Simulation summary

Compound & Symmetry & Functional & Result \\
\hline
tetragonal RhNb$_4$P & P4/mcc & DFT-r2SCAN & density 8.53 g/cm³; cohesive energy 6.27 eV/atom; states at Fermi level 1.117 per eV per atom \\
tetragonal ZnFeMn$_2$ & I-4m2 & DFT-r2SCAN & largest atomic moment 3.73 μB; magnetisation 0.42 T; size of the spin polarisation at Fermi level 64 %; lead of parallel spins over the best other order -67 meV per magnetic atom \\
hexagonal Ti$_2$CaB$_6$ & P6/mmm & DFT-PBE & net magnetic moment 0.0 μB/atom \\
RbRhO2 & R-3m & DFT-PBE & density 6.58 g/cm³; energy above competing phases -56 meV/atom; cohesive energy 4.14 eV/atom \\